DFT results

With RPBE, we obtain for substitutional Ti (on Si) at the (113) twin interface in Strukturbericht C54 TiSi2 (solute loading 1.4 atoms nm⁻², a the shortest axis, c the longest) (remark: not checked against measurements) a lowest segregation energy relative to the same kind of site in bulk TiSi2 (negative if bound) of -1.69 eV.